| compound | space group | system | method | remark | result |
|---|---|---|---|---|---|
| dicobalt diphosphate | C2/m, No. 12 | - | HISS | - | calculated band gap 5.9 eV |
| ordered In0.8Al0.2P0.8Sb0.2 | Imm2, No. 44 | - | TPSSh | - | calculated smallest direct gap 0.908 eV |
| TiMoS3Se | Cm, No. 8 | - | r²SCAN | doubtful: it includes the strain energy of another functional's geometry | energy of formation -1.0 eV per atom |
| Ta2Si3C5 | P3m1, No. 156 | -1.5% uniaxial strain along [0001] | r²SCAN | - | mean transverse strain 0.312 % |
| aluminium(II) oxide | Immm, No. 71 | - | MS-PBEl | - | volume 13 Å³ per atom |
| manganese gallium sulfide | I-4, No. 82 | +3% biaxial strain in the (001) plane | r²SCAN | - | largest spin moment on one atom 4.398 μB; energy relative to the unstrained cell 5.796 meV/atom; mean in-plane stress, positive in tension 1.370 GPa |
| AgCuCdGeSe4 | I-4 | - | PET-OMat-S (machine-learned potential) | - | volume 26 Å³ per atom |
| BAl4As5 | I-4, No. 82 | - | AM05 | - | volume 21 Å³ per atom |